Calculated properties

r2SCAN gives P<sub>4</sub>Re<sub>2</sub>TaW [#38] a density of states within about 0.2 eV of the Fermi level of 0.429 states/eV per atom.

GFN1-xTB (tight binding) predicts that SnSi5 [Imm2] (remark: without LO-TO splitting) has a highest zone-center phonon frequency of 478 cm⁻¹.

PBEsol predicts that ClFHTl [#46] has a mean electron effective mass of 0.39 electron masses.

LDA gives CuFeNi<sub>4</sub>S<sub>8</sub> [#216] (constrained to the CuCr<sub>4</sub>FeS<sub>8</sub> lattice) a net magnetic moment of 0.08 μB per atom.